First-principles data

At the r²SCAN+rVV10 level, BeSi2CN2 in I-4m2 shows a bulk modulus of 240 GPa.
According to r²SCAN, MgScTi6N8 in Fm-3m has a bulk modulus of 269 GPa.